First-principles data

Zn0.67Mg0.33O (wurtzite), Sc content 12.5% of cation sites, compensating cation vacancies 6.25% of cation sites, σ = 0, monodomain, single SQS configuration, Zn23Mg16Sc6O48; DFT-PBEsol (remark: not checked against measurements); piezoelectric stress coefficient e31: -0.44 C/m2; piezoelectric stress coefficient e15: -0.32 C/m2; thin-film piezoelectric stress constant e31,f (clamped): -2.48 C/m2
cassiterite (tin(IV) oxide), Cr substituting for Sn (CrSn), most stable geometry for each charge state; DD-r2SCAN (remark: not checked against measurements); (0/−) thermodynamic transition level above the valence band edge: 1.98 eV; rate of change with pressure of ET − EV for the (0/-1) level: 28 meV/GPa; d[EC − ε(0/-1)]/dP: 26 meV/GPa